Formula, System, Method, Remark, Result
"substrate-free ZrO2 film with a thickness of 8 cation layers, cut parallel to the (011) plane of the polar Pca21 crystal", "polar axis ∥ c, 1×2 cell (76 Å²), OH⁻ adsorption on the (+) face and H⁺ adsorption on the (−) face, 1 each per cell", one-shot HSE06 on r2SCAN+rVV10 orbitals and geometries, "not checked against measurements; includes the effect of the field from its faces' net charge; rough, as the bare film leaves this phase", "reaction energy relative to the bare film per pair of charges added to the surfaces, with uptake of H2O (negative if favorable) 0.552 eV"
"substrate-free HfO2 film with a thickness of 8 cation layers, cut parallel to the (011) plane of the polar Pca21 crystal", "polar axis along c, 2 H2O adsorbed on each surface and 1 H⁺ transferred from the positive to the negative surface per 37 Å² cell", r2SCAN+rVV10, "not checked against measurements; rough, as the bare film leaves this phase", cumulative H2O adsorption energy per cell on the initially bare film (negative if energetically favoured) -6.349 eV
"substrate-free Hf0.5Zr0.5O2 film with a thickness of 6 cation layers, cut parallel to the (001) plane of the polar Pca21 crystal", "c is the polar axis, cation planes alternate between Hf and Zr, top and bottom surfaces each gain 4 H2O per cell (26 Å²), face names follow the as-cut polarization", r2SCAN+rVV10, "this method missed its lab check; the film left that phase as it relaxed, and what it became depends on the search; rough, as the bare film leaves this phase", total-energy change on adsorption per H2O added to the pristine slab (negative if stabilizing) -1.210 eV